Computed values

According to PET-OMat-S (machine-learned potential), cubic V₂Ti (Fd3̄m, no. 227) has a cell volume per atom of 15.0 Å³/atom.

According to rVV10, NiPt2Se6 (R-3) has a cell volume per atom of 20.8 Å³/atom.